| Crystal | Space group | System | Theory | Remark | Result |
|---|---|---|---|---|---|
| Al4GdLa(100) surface | F-43m, #216 | - | r²SCAN | - | WF 3.2 eV |
| Bi7Ni8WY8 | F-43m, #216 | - | r²SCAN | the magnetic order is undecided | maximum local magnetic moment 0.42 μB; spontaneous magnetization 0.02 T; energy by which FM order is favored over the best competing order 2 meV per magnetic atom |
| Zn2TiGe(111) surface | P4/mmm, #123 | - | PBEsol | - | E_surf 1.2 J/m² |
| HgAgS | C2/m, #12 | - | r²SCAN | - | formation energy from the elements -0.2 eV atom⁻¹ |
| Ni20Mn3P6 | Fm-3m, #225 | - | r²SCAN | - | maximum local magnetic moment 4.12 μB; spontaneous magnetization 0.52 T; unsigned degree of spin polarisation at E_F 1 %; energy by which FM order is favored over the best competing order 10 meV per magnetic atom |
| Ir7Tc | Fm-3m, #225 | - | r²SCAN | - | average volume per atom 14 Å³/atom |
| SbSe2 | C2/m, #12 | - | optB86b-vdW | - | total magnetic moment per atom 0.0 μB per atom |
| Pd6B | C2/c | - | r²SCAN | - | K_0 173 GPa |
| Ga2Cu2Te3Se | C2, #5 | - | r²SCAN | - | formation energy from the elements -0.4 eV atom⁻¹ |
| Zr5Sb3S | P6_3/mcm, #193 | - | r²SCAN | - | crystallographic density D_x 7.50 g/cm³; energy relative to competing phases -6 meV/atom; atomisation energy per atom 5.39 eV atom⁻¹; N(E_F) 0.50 per eV per atom |
| BaGeTeO6 | P-6c2, #188 | - | HSE06 | - | calculated lowest direct bandgap 5.38 eV; calculated E_g^SOC 5.05 eV; crystallographic density D_x 5.48 g/cm³; energy relative to competing phases -63 meV/atom |
| AlGeO3 | P-31m, #162 | compare: mixture | RPBE | - | GGA-RPBE atomic volume 12.35 Å³/atom; RPBE formation energy -2.066 eV atom⁻¹ |